First-principles data

formula  system  theory  remark  per-molecule reaction energy ΔE$_{r}$ (from the uncoated surface and gaseous reactant, ΔE$_{r}$ < 0 favorable) [eV]  work function of the unfunctionalized surface [eV]
bare Cu(111) substrate  ordered monolayer of the phosphonic acid C6H6F9O3P (R-PO(OH)2 → RPO3H* + ½ H2, R = 1H,1H,2H,2H-perfluorohexyl), 3.04 molecules per nm², 1 per cell  BEEF-vdW on rev-vdW-DF2 geometries  not checked against measurements  -1.36  4.97